{"formula": "BaScSi", "sg": "P4/nmm", "xc": "DFT (PBE)", "formation enthalpy [eV/atom]": -0.5}
{"formula": "BaAu2", "sg": "P6/mmm", "xc": "DFT (r2SCAN)", "formation enthalpy [eV/atom]": -0.8}
{"formula": "potassium hexafluoroantimonate(V)", "sg": "R-3", "xc": "DFT (LDA)", "formation enthalpy [eV/atom]": -2.7}
{"formula": "moncheite (platinum ditelluride)", "xc": "rev-vdW-DF2", "formation enthalpy [eV/atom]": -0.4, "observed": "formation enthalpy = -14 kcal/mol (298 K)"}
{"formula": "ZnAlSbI", "sg": "P-3m1", "xc": "r2SCAN+D4", "formation enthalpy [eV/atom]": -0.3}
{"formula": "cuprous iodide", "sg": "P4/nmm", "xc": "r2SCAN+D4", "formation enthalpy [eV/atom]": -0.2, "observed": "CuI (F-43m): formation enthalpy = -67.8 kJ/mol (298.15 K)"}
{"formula": "HfTl", "sg": "P-3m1", "xc": "DFT (r2SCAN)", "formation enthalpy [eV/atom]": 0.1}
{"formula": "NH4Ge3O4(BO4)", "sg": "P-1", "xc": "DFT (r2SCAN)", "formation enthalpy [eV/atom]": -1.5}
{"formula": "β-Li3N", "sg": "P63/mmc", "xc": "DFT (PBEsol)", "formation enthalpy [eV/atom]": -0.4, "observed": "Li3N (P6/mmm): formation enthalpy = -164 kJ/mol"}
{"formula": "In2BrCl", "sg": "Fm-3m", "xc": "r2SCAN+rVV10", "formation enthalpy [eV/atom]": -0.8}
{"formula": "TiWAlB6", "sg": "R3m", "xc": "DFT (r2SCAN)", "formation enthalpy [eV/atom]": -0.5}
{"formula": "Tm3Cu3In3N", "sg": "P-6", "xc": "DFT (r2SCAN)", "formation enthalpy [eV/atom]": -0.6}
{"formula": "TlBiTe2", "sg": "R-3m", "xc": "DFT (r2SCAN)", "formation enthalpy [eV/atom]": -0.4}
{"formula": "silicon pyrophosphate", "sg": "P63/m", "xc": "DFT (r2SCAN)", "formation enthalpy [eV/atom]": -2.5}
{"formula": "CsAlTiO4", "sg": "F-43m", "xc": "DFT (r2SCAN)", "formation enthalpy [eV/atom]": -3.1}
{"formula": "LiAlTiO4", "sg": "P4122", "xc": "r2SCAN+rVV10", "formation enthalpy [eV/atom]": -3.1}